First-principles data

| compound | case | method | remark | result |
|---|---|---|---|---|
| bare Mo(110) slab | I atom (bonded to Ti, and to 2 Mo of the surface; one of 2 alike) of intact adsorbed TiI4, areal coverage of 0.89 per square nanometer | PBEsol ΔSCF on r2SCAN+rVV10 geometries | its lab check passed, but had no case like this; partly dissociated, with a bond stretched by over 18%; at best metastable, as a reacted form is lower | binding energy of the I 3d5/2 photoemission line (zero at the Fermi level, calibrated using one measured line) 620.24 eV |
| adsorbate-free hexagonal La2O3(0001) | I atom (in H2ISi; bonded to Si, and to La of the surface) of reacted SiH2I2 (split into H2ISi (on La and O) and I (on La)), areal coverage of 0.83 per square nanometer | r2SCAN ΔSCF on r2SCAN+rVV10 geometries | its lab check passed, but had no case like this; other products may be lower; a little less sure, as it converged slowly | I 3d5/2 core ionization energy (relative to the vacuum level of the surface with no adsorbate, calibrated using one experimental peak) 625.13 eV |
| hydroxylated (0001) surface of wurtzite ZnO with 5.6 bridging OH groups per nm² | I atom (bonded to Si; accepting an H bond from O) of intact adsorbed SiH2I2, areal coverage of 0.92 per square nanometer | HSE06 ΔSCF on r2SCAN+rVV10 geometries | its lab check passed, but had no case like this; the slab has an unscreened polarization field; the slab's own field lowers the top's lines by roughly 0.2 eV against the substrate's; at best metastable, as a reacted form is lower; a bond of the surface opens | I 3d5/2 core ionization energy (relative to the vacuum level of the surface with no adsorbate, calibrated using one experimental peak) 621.78 eV |
| bare Ge(100), with buckled dimers (p(2×2)) | I atom (in I2Si; bonded to Si, and to Ge of the surface; one of 2 alike) of reacted SiI4 (split into I2Si (on Ge) and 2 × I (on Ge)), coverage 0.78 per nm² | r2SCAN ΔSCF on r2SCAN+rVV10 geometries | its lab check passed, but had no case like this; other products may be lower | I 3d5/2 core ionization energy (relative to the vacuum level of the surface with no adsorbate, calibrated using one experimental peak) 624.60 eV |